Calculated properties

| crystal | symmetry | system | functional | remark | result |
|---|---|---|---|---|---|
| NbSnS4 | P2/m | - | optB88-vdW | - | DOS within ~0.2 eV of EF 0.449 states/eV per atom; Voigt–Reuss–Hill shear modulus 23.53 GPa; modulus of elasticity (Hill average) 58.57 GPa |
| AuSbTe2 | R3m | Pb substituting for Au (Pb_Au), 1 in 7 | LDA | - | DOS within ~0.4 eV of EF 0.538 states/eV per atom |
| WIrO4 | Cmmm | (100) facet, 6.6 Å film | MACE-MPA-0 (machine-learned potential) | - | surface energy σ 1.07 J/m^2 |
| HfPtGe2 | Pmn21 | (100) facet, 7.6 Å film | PBEsol | - | vacuum work function 4.43 eV |
| Li2TaNbO6 | Amm2 | (010) facet, 13.1 Å film | MACE-MPA-0 (machine-learned potential) | - | surface energy σ 0.29 J/m^2 |
| gallium selenide | - | two-dimensional structure | PBE+D3 | - | ionization energy 5.77 eV |
| WSSe | - | neutral S-on-Se antisite (S_Se) in a sheet, 36-atom cell | r²SCAN | doubtful | ionization energy 5.33 eV |
| Li2AlGaTe4 | I-4 | - | PET-OMat-S (machine-learned potential) | - | bulk elastic modulus 27 GPa |
| iron phosphorus trisulfide | - | two-dimensional structure | AM05 | - | calculated max. energy gap near EF 0.302 eV; calculated gap between the highest occupied and lowest unoccupied levels 0.302 eV |
| BiSbSeTe2 | - | two-dimensional structure | PBE0@PBE | - | calculated max. energy gap near EF 1.673 eV; calculated gap between the highest occupied and lowest unoccupied levels 1.673 eV |
| NiTeSe | P3m1 | (11-20) surface, 7.4 Å film | MACE-MPA-0 (machine-learned potential) | - | surface energy σ 0.60 J/m^2 |
| Bi2SSe2 | R-3m | two-dimensional structure, 1 layer | LDA | - | energy of cleavage 0.27 J/m^2 |